Q: What does r2SCAN+rVV10 give for a free-standing (010) slab of polar orthorhombic (Pca21) Hf₀.₅Zr₀.₅O₂ with 6 cation layers (polar axis c, Hf and Zr in alternate planes, 2×1 cell, bare, doped with 2 N for O and 1 O vacancy per 53 Å² cell, dopants in the middle layers) (remark: not checked against measurements; the doped film is only metastable; the k-mesh can miss a band edge)?
A: The IP (average of both sides) is 8.00 eV, the EA (average of both surfaces) is 4.33 eV and the computed band-gap energy (counting any surface states) is 3.68 eV.

Task: estimate the RPBE//rev-vdW-DF2 result for the elementary step SiH₂F* → SiH₂* + F* at the Co/Si-terminated (110) surface of CoSi₂ (remark: not checked against measurements).
Answer: ΔE_rxn (species adsorbed separately) 0.27 eV

Q: What does PBEsol give for B diffusion along the bcc-Mo Σ13 (510)[001] symmetrical tilt grain boundary (remark: the same calculation in r2SCAN missed its lab check)?
A: The segregation energy relative to the most stable site in bulk Mo (negative = favourable) is -3.95 eV.

Q: What does r²SCAN give for Ca on Ga's site next to Zr on Ga's site in β-Ga2O3 in C2/m (in its lowest form at each charge) (remark: not checked against measurements)?
A: The lowest principal elastic dipole moment at charge 0 (positive sign: defect expands the lattice) is 21.6 eV, the median of the three elastic dipole tensor eigenvalues for the defect with charge 0 (positive when the crystal tends to expand) is 23.7 eV and the largest principal value of the elastic dipole tensor in charge state 0 (positive for lattice expansion) is 26.5 eV.

Task: estimate the r2SCAN ΔSCF on HSE06 geometries result for a C atom (bonded to 4 Si at 1.91 to 1.94 Å; 3.1 Å from the defect's centre; 0.5 Å into the 4H-SiC from the interface at the C face (000-1) of 4H-SiC) at a C dangling bond (backed by three Si) with N in place of the C (charge 0; 0.9 Å into the 4H-SiC from the interface at the C face (000-1) of 4H-SiC) in a stack of SiO₂ on polar 4H-SiC surfaces (remark: atoms' shifts narrowly missed their lab check; one small model of the interface).
Answer: C 1s core-level shift relative to the mean binding energy inside defect-free 4H-SiC 0.67 eV

Q: What does DD-PBE0 on HSE06 geometries give for the N–N complex (N_{O}–N_{O}) in monoclinic ZnGaInO₄ in No. 10 (Ga and Zn ordered in rows, charge -1, spin 1/2, on the O site with 2 Ga and 2 Zn at a mean 2.03 Å and the O site with 2 Ga and 2 Zn at a mean 2.03 Å, about C1 symmetry, nucleus: Ga with 2 N at 1.87 to 1.94 Å and 2 O at 1.90 to 1.98 Å, 1.94 Å from the atom with the most spin) (remark: the isotropic part lacks core polarization)?
A: The Fermi contact term for ⁶⁹Ga is -97.2 MHz and the ⁶⁹Ga anisotropic hyperfine parameter b (A∥ = a + 2b) is -1.64 MHz.

Q: What does r2SCAN molecular dynamics give for the recoil ejection of Al from the surface of initially bare NiAl(110), then modified (added Cl: 4.3 per nm²) (kick along the outward normal to the Al atom, which has 6 Al-Ni, 4 Al-Al and 1 Al-Cl bonds to the surface and lies 1.92 Å below the highest atom, 0.92 nm² cell at 0 K, one trajectory after a recoil of 9.264 eV)?
A: The outward normal displacement of Al at t = 6.7 fs is 0.54 Å, the outward normal displacement of Al at t = 13.94 fs is 1.07 Å, the outward normal displacement of Al at t = 22.16 fs is 1.58 Å, the outward normal displacement of Al at t = 30.9 fs is 2.05 Å, the outward normal displacement of Al at t = 40.14 fs is 2.52 Å and the outward normal displacement of Al at t = 51.67 fs is 3.05 Å.

Task: estimate the r²SCAN result for one impact of a neutral 50 eV Ar atom on clean Ge(100) surface with the p(2×2) buckled-dimer reconstruction (impact along the surface normal, aimed at 0.1 Å from the centre of the broadest gap between the top-lying atoms, b = 1.88 Å relative to Ge 1.6 Å below the top and b = 0.26 Å relative to Ge 3.0 Å below the top, slab at 0 K, at the peak of the force on the projectile) (remark: not checked against measurements; one trajectory, not a mean).
Answer: potential energy U, with U = 0 for the slab at rest and the projectile infinitely far away 33.23 eV